Calculated properties

α-cristobalite SiO2(101) with 4.9 single silanols per nm², band of the torsion of OH bonded to Si (one mode per cell) at the reacting site after the step O-HfCl(OH)2* + H2O → O-Hf(OH)3* + HCl (earlier: HfCl4 binds at O-H and loses Cl as HCl, then H2O replaces the grafted group's Cl with OH, releasing HCl (twice)), 1.6 nm² cell | DFT (PBEsol) (remark: not checked against measurements; the product may have lower forms) | infrared band strength per cell for out-of-plane polarisation 17 km/mol
bare Ru(0001), band of the wag of H bonded to Ru and Si (mixed with the symmetric Ru-Si stretch of SiH bonded to three Ru; the lower in wavenumber of 2 such; one mode per cell) at the reacting site before the step Cl* + SiH3* → SiH3Cl (earlier: SiH3Cl dissociates at its bond to Cl), 1.0 nm² cell | r2SCAN+rVV10 (remark: not checked against measurements) | infrared band strength per cell for out-of-plane polarisation 1.0 km/mol
amorphous InGaZnO4 with 6.9 OH per nm², band of the Ti-Cl stretch of Cl bonded to Ti (mixed with the Ti-Cl stretch of Cl bonded to Ga and Ti; Zn-O stretch of OH bonded to two Zn; the lower in wavenumber of 2 such; one mode per cell) at the reacting site after the step O-H* + TiCl4 → O-TiCl3* + HCl, 1.2 nm² cell | rev-vdW-DF2 (remark: not checked against measurements; one small patch, and a learned potential made the glass; the product may have lower forms; less sure, as it couples to atoms that were held) | infrared band strength per cell for out-of-plane polarisation 17 km/mol
(0001) surface of β-Si<sub>3</sub>N<sub>4</sub> bearing 6.0 NH<sub>2</sub> and 6.0 NH per square nanometer, band of the bend of CH bonded to two C and Ru (mixed with the C-C stretch of CH bonded to two C and Ru; the 3rd highest in wavenumber of 4 such; 2 modes per cell) at the reacting site after the step N-H* + RuCp2 → N-Ru(C5H5)* + CpH, simulation cell of 1.5 nm² | DFT (PBEsol) (remark: not checked against measurements; the product may have lower forms; rough, from few k-points) | IR intensity per cell summed over both in-plane directions 140 km/mol
otherwise clean Si(001)-(2×1) surface, band of the scissor of SiH2 bonded to two Ge (one mode per cell) at the reacting site before the step SiH2* → SiH* + H* (bridging neighbouring atoms of two dimers in one row (Ge and Ge)), simulation cell of 2.4 nm² | DFT (PBEsol) (remark: not checked against measurements) | infrared band strength per cell for out-of-plane polarisation 44 km/mol
Si<sub>0.5</sub>Ge<sub>0.5</sub>(100)-(2×1) with the single dangling bond of every dimer atom passivated by H, band of the N-C stretch of CH2 bonded to C and N (mixed with the N-C stretch of CH3 bonded to N; the higher in wavenumber of 2 such; 3 modes per cell) at the reacting site after the step Si-H* + Hf(NEtMe)4 → Si-Hf(NEtMe)3* + HNEtMe, simulation cell of 1.2 nm² | rev-vdW-DF2 (remark: not checked against measurements; one random arrangement of the alloy; the product may have lower forms) | infrared band strength per cell for out-of-plane polarisation 18 km/mol
uncovered (110) face of molybdenum, band of the Si-Cl stretch of Cl bonded to Si (mixed with the symmetric Mo-Si stretch of Si bonded to Cl and three Mo; one mode per cell) at the reacting site after the step SiH2Cl2 → SiH2Cl* + Cl*, simulation cell of 1.1 nm² | rev-vdW-DF2 (remark: not checked against measurements; the product may have lower forms) | infrared band strength per cell for out-of-plane polarisation 75 km/mol
uncovered (111) face of iridium, band of the skeletal bend at Ti bonded to three Ir and three N (one mode per cell) at the reacting site after the step Ti(NMe2)4 → Ti(NMe2)3* + NMe2*, simulation cell of 1.0 nm² | DFT (PBEsol) (remark: not checked against measurements; the product may have lower forms) | infrared band strength per cell for out-of-plane polarisation 0.0 km/mol
4H-SiC(0001) surface with each topmost Si atom terminated by one OH group, band of the bend of OH bonded to Si (5 modes per cell) at the reacting site after the step O-H* + MoO2Cl2 → O-MoO2Cl* + HCl, simulation cell of 1.0 nm² | DFT (PBEsol) (remark: not checked against measurements; an idealized termination; the product may have lower forms; rough, from few k-points) | IR intensity per cell summed over both in-plane directions 250 km/mol
hydroxylated monoclinic HfO<sub>2</sub>(-111) with terminal and bridging OH densities of 2.3 and 2.3 nm⁻² respectively, band of the antisymmetric Hf-O stretch of O bonded to C and two Hf (mixed with the symmetric Hf-O stretch of OH bonded to two Hf; one mode per cell) at the reacting site after the step O-H* + Hf(OMe)4 → O-Hf(OMe)3* + MeOH, simulation cell of 1.3 nm² | rev-vdW-DF2 (remark: not checked against measurements; the product may have lower forms; less sure, as it couples to atoms that were held) | infrared band strength per cell for out-of-plane polarisation 19 km/mol
hydroxylated α-Al2O3(0001), with 15.3 bridging OH per nm², band of the bend of OH bonded to two Al and Hf (the higher in wavenumber of 2 such; 2 modes per cell) at the reacting site after the step O-H* + HfBr4 → O-HfBr3* + HBr, 1.4 nm² cell | rev-vdW-DF2 (remark: not checked against measurements; the product may have lower forms) | infrared band strength per cell for out-of-plane polarisation 110 km/mol
bare Ge(100), with buckled dimers (p(2×2)), band of the Ge-N stretch of N bonded to two C and Ge (the higher in wavenumber of 2 such; one mode per cell) at the reacting site after the step Hf(NEtMe)4 → Hf(NEtMe)3* + NEtMe*, 1.3 nm² cell | DFT (PBEsol) (remark: not checked against measurements; another conformer than in r2SCAN+rVV10; the product may have lower forms) | infrared band strength per cell for out-of-plane polarisation 4.8 km/mol